DFT results

compound & symmetry & system & theory & result \\
\hline
LaInO3 & P21/m & (010) surface, 6.1 Å film & HSE06 & γ$_{surf}$ 0.88 J m⁻² \\
Al6 Cu1 Ir1 Ti1 & No. 99 & neutral Al vacancy (V$_{\mathrm{Al}}$) (next to 6 Al, 2 Cu and 2 Ir), 36-atom cell & LDA & mean density of states in a window of roughly ±0.4 eV centred on E$_F$ 0.462 states/eV per atom \\
Se3 Sn2 & No. 62 & (010) facet, 4.0 Å film & HSE06 & EA 3.44 eV \\
Ir1 Rh1 W1 & No. 11 & (010) facet, 10.8 Å film & PBEsol & mean density of states in a window of roughly ±0.2 eV centred on E$_F$ 1.035 states/eV per atom \\